Simulation summary

AgTe₅ (Cmcm) / r2SCAN+rVV10 / formation enthalpy 0.00 eV per atom